Calculated properties

We ran HSE06-D3(BJ)//r²SCAN+rVV10 with a ωB97M-V cluster correction on the etch step (*O)2SiF2 + H(g) → (*O)SiHF2 + *O• (H• breaking the Si-O back bond, from the Si side) on α-quartz SiO2(0001) at a coverage of 9.7 F nm⁻² (1.44 nm² cell) (remark: not checked against measurements) and found that its pre-reaction adsorption energy (negative = favorable) is 0.02 eV and its ΔE (separated reactants → product) is 1.94 eV.